DFT results

Calculations on CuIn<sub>4</sub> (space group C2/m) with RPBE yield a calculated E<sub>g</sub> of 0.00 eV.

With GGA-PBEsol, we obtain for InY<sub>4</sub>AlN<sub>6</sub> (space group P3m1) a calculated E<sub>g</sub> of 1.01 eV.

With LDA, we obtain for SnSiO<sub>4</sub> (space group Cmmm) (at 3 GPa) a calculated E<sub>g</sub> of 2.45 eV.

Calculations on WMo<sub>3</sub>Te<sub>8</sub> (space group P-6m2) with HSE yield a calculated E<sub>g</sub> of 1.14 eV.

Calculations on Cu2CdSiSe4 (space group I-4) (+2.4% biaxial strain in the (001) plane, other dimensions held) with GGA-PBEsol yield a calculated E<sub>g</sub> of 0.28 eV.

Calculations on Cd<sub>3</sub>SSe<sub>2</sub> (space group P-3m1) with MS2 yield a calculated E<sub>g</sub> of 0.00 eV.

With HSE06@PBE, we obtain for KAuO2 (space group Cmcm) (+2% uniaxial strain along [001]) a calculated E<sub>g</sub> of 3.04 eV.

With AM05, we obtain for CuIn<sub>2</sub> (space group Fm-3m) a calculated E<sub>g</sub> of 0.00 eV.